PET-OMat-S (machine-learned potential) gives CoAl4Cu3 [#156] an arithmetic mean of the Voigt and Reuss shear moduli of 43.99 GPa, an E_VRH of 117.0 GPa, an elastic stiffness coefficient c11 of 166.4 GPa, an elastic stiffness coefficient c12 of 92.75 GPa, an elastic stiffness coefficient c13 of 71.78 GPa and an elastic stiffness coefficient c33 of 233.8 GPa.